Calculated properties

SiSe2 (I-42d, no. 122), +3.6% (001) biaxial strain, out-of-plane dimension fixed
functional: HSE03
computed smallest direct gap: 3.327 eV

Sc2GeSb2Te7 (P-3m1), -1% biaxial strain in the (0001) plane
functional: DFT-r2SCAN
computed smallest direct gap: 0.480 eV

Ca3AlGa2Si2NbO14 (C2, no. 5)
functional: DFT-HSE06
computed smallest direct gap: 5.513 eV

B2NP (P3m1, no. 156), +3% (10-10) biaxial strain, out-of-plane dimension fixed
functional: optB88-vdW
computed smallest direct gap: 0.618 eV